Calculated properties

crystal	space group	case	functional	remark	E_form [eV]
bcc metallic lithium	-	neutral interstitial H (H_{i}), 54-atom host supercell, chemical potentials taken from the elemental phases	PBEsol	-	-0.61
Pt5Ga3	Cmmm	neutral Pt vacancy (next to 6 Ga and 7 Pt), 32-atom cell, Ga-rich	PET-OMAD-S (machine-learned potential)	-	0.04
hexagonal InSc3	-	neutral interstitial H (H_{i}), 24-atom simulation cell, In-rich chemical potentials	PBE	-	-0.67
Ga4In2N3As3	P3m1, #156	neutral Ga vacancy (VGa) (site 4 of 4), 36-atom host supercell, chemical potentials taken from the elemental phases	MACE-MPA-0 (machine-learned potential)	-	1.88
boron subphosphide	R-3m, #166	neutral B vacancy (VB) (next to 6 B), 28-atom simulation cell, P-rich chemical potentials	SevenNet-l3i5 (machine-learned potential)	-	2.57
ReMo3S8	Pmm2, #25	neutral S vacancy (VS) (site 4 of 4), 24-atom host supercell, chemical potentials taken from the elemental phases	LDA	doubtful: it includes the strain energy of another functional's geometry	2.14
Zn5MgO6	R3, #146	neutral Zn vacancy (VZn) (site 3 of 3), 24-atom host supercell, chemical potentials taken from the elemental phases	PBE	-	5.48
epsilon-indium(II) selenide	-	neutral Se vacancy (VSe) (site 2 of 2), 32-atom simulation cell, Se-rich chemical potentials	PBE+D3(BJ)	-	2.34
SnPb2Se3	P-3m1, #164	neutral Sn vacancy (VSn), 24-atom host supercell, chemical potentials taken from the elemental phases	PBEsol	-	1.51
ordered Zr0.5Ti0.5N	R-3m, #166	neutral Ti vacancy (VTi), 32-atom host supercell, chemical potentials taken from the elemental phases	PBE	-	3.48
WMoCuAl5	P4/mmm	neutral W-on-Al antisite (next to 8 Al and 4 W), 32-atom cell, from the pure elements	PBEsol	-	1.51
palladium disulfide	Pbca, #61	neutral native Pd interstitial (Pd_{i}), 24-atom simulation cell, S-rich chemical potentials	PET-MAD-S 1.6 (machine-learned potential)	doubtful: it relaxed to a cell whose proportions differ from the given one's by over 8%	2.00
ruthenium monoaluminide	R-3m, #166	neutral Ru-on-Al antisite defect (RuAl), (111) biaxial strain ε = +1%, 32-atom cell, Ru-rich limit	revPBE	doubtful: it includes the strain energy of another functional's geometry	1.10
In2GaAlP4	P-42m	neutral O interstitial, 32-atom cell, from the pure elements	PBE	-	-2.11
ordered Cs0.5K0.5Br	R-3m, #166	neutral Cs-on-K antisite defect (CsK), 28-atom host supercell, chemical potentials taken from the elemental phases	PBE+D3	-	-0.14
Ga2SiO5	Pnma, #62	neutral native Si interstitial (Si_{i}), 32-atom host supercell, chemical potentials taken from the elemental phases	r2SCAN	doubtful: it includes the strain energy of another functional's geometry	4.49
ordered Hf0.75Zr0.25O2	Pmm2, #25	neutral Hf vacancy (VHf) (site 2 of 2), 24-atom host supercell, chemical potentials taken from the elemental phases	PBE	doubtful: it includes the strain energy of another functional's geometry	16.54
ordered MoS1.5Se0.5	P3m1, #156	neutral native S interstitial (S_{i}), 24-atom host supercell, chemical potentials taken from the elemental phases	PBE	doubtful: it includes the strain energy of another functional's geometry	3.38
SnCuO2	Pm, #6	neutral Sn vacancy (VSn) (site 2 of 3), 24-atom host supercell, chemical potentials taken from the elemental phases	LDA	-	2.46
Ru7Mo	Cmm2, #35	neutral Mo vacancy (VMo), 32-atom simulation cell, Mo-rich chemical potentials	MACE-MPA-0 (machine-learned potential)	-	2.97
ZrHf5N6	C2/m, #12	neutral Zr-on-Hf antisite defect (ZrHf) (site 1 of 3), 36-atom host supercell, chemical potentials taken from the elemental phases	MACE-MPA-0 (machine-learned potential)	-	0.13
Cs2FCl	R-3m	neutral Cs vacancy, under -1.2% of biaxial strain in the (0001) plane (on the ordered crystal's own axes), 28-atom cell, from the pure elements	PBEsol	-	4.97
CrLaAsS	P4/nmm, #129	neutral As-on-Cr antisite defect (AsCr), 32-atom host supercell, chemical potentials taken from the elemental phases	PBEsol	-	0.69
ordered Hf0.5Ti0.5O2	Pmc21, #26	neutral native O interstitial (O_{i}), 24-atom host supercell, chemical potentials taken from the elemental phases	LDA	doubtful: it includes the strain energy of another functional's geometry	0.22